DFT results

formula; space group; case; functional; electron work function [eV]
Ge2Te3; P-31m; (0001) surface; r²SCAN+rVV10; 5.06
Cs3O; P6_3/mcm, #193; (10-10) facet; r²SCAN+rVV10; 1.90
FeSc3; Cmcm, #63; (021) facet; DFT-r2SCAN; 2.85
Cu3KTe3; R-3, #148; (11-23) facet; DFT-r2SCAN; 4.38